{"formula": "rhombohedral Ba3Lu4O9", "sg": "No. 146", "xc": "r2SCAN+rVV10", "density [g/cm³]": 8.16, "energy above competing phases [meV/atom]": -7, "cohesive energy [eV/atom]": 6.72}